First-principles data

With vdW-DF-cx, we obtain for a 2D sheet of Pb$_{5}$S$_{2}$I$_{6}$ [#12] (3 layers) a mean electron mass of 0.39 m_e.
Calculations on substitutional As on the O site ($\mathrm{As_{O}}$) (site 1 of 3) in NaH$_{3}$N$_{2}$C$_{2}$O$_{3}$ [#11] (1 in 12) with DFT (r2SCAN) yield a substitution energy of 3.93 eV.
Calculations on Co substituting for Fe (8-fold site) in Fe3Ni [P2/m] (4.17% Co) with DFT (r2SCAN) yield a lattice constant a of 2.465 Å, a lattice constant b of 4.022 Å, a lattice constant c of 4.714 Å, a mean distance from the doped site to its 8 nearest neighbours of 2.449 Å and a change in volume per atom of -0.011 %.
With DFT-PBEsol, we obtain for GaTa$_{2}$C MAX phase a density of states within about 0.4 eV of the Fermi level of 0.345 states/eV per atom.
Calculations on a neutral Sb-on-Nb antisite defect ($\mathrm{Sb_{Nb}}$) (11-fold site) in Nb$_{5}$Ge$_{2}$Sb [#140] (32-atom cell, from the pure elements) with DFT-PBEsol (remark: doubtful: it relaxed to a cell whose proportions differ from the given one's by over 8%) yield a defect formation energy of 2.23 eV.
Calculations on the (010) facet of honeycomb IrLi$_{2}$O$_{3}$ (8.4 Å film) with DFT (LDA) yield an ionization energy of 5.41 eV.
Calculations on the (100) facet of Sn$_{6}$Ru$_{4}$Sc [#121] (10.2 Å film) with DFT (r2SCAN) yield a density of states within about 0.2 eV of the Fermi level of 0.570 states/eV per atom.
Calculations on PbK$_{2}$SeTe [#11] with hybrid DFT (HSE06) yield a lattice constant a of 9.460 Å, a lattice constant b of 4.578 Å, a lattice constant c of 9.918 Å, a density of 3.905 g/cm³, a mean distance to the nearest neighbour of 2.992 Å and a β of the conventional cell of 103.1 °.
With DFT (LDA), we obtain for GaAgP$_{2}$S$_{6}$ [#5] a hole mass (harmonic mean over directions) of 0.830 m_e and a median energy of the optical transitions of 5.069 eV.
With r²SCAN+D3(BJ), we obtain for W$_{3}$TaS$_{5}$Se$_{3}$ [#6] a lattice constant a of 5.641 Å, a lattice constant b of 3.257 Å and a lattice constant c of 12.60 Å.
Calculations on the (10-11) surface of 4H-Ag [P63/mmc] (9.0 Å film) with DFT (r2SCAN) yield a density of states within about 0.2 eV of the Fermi level of 0.290 states/eV per atom.
Calculations on a neutral Si-on-Nb antisite defect ($\mathrm{Si_{Nb}}$) (site 1 of 3) in Nb$_{10}$Si$_{6}$C [#162] (34-atom cell) with r²SCAN+D3(BJ) yield a density of states within about 0.4 eV of the Fermi level of 0.426 states/eV per atom.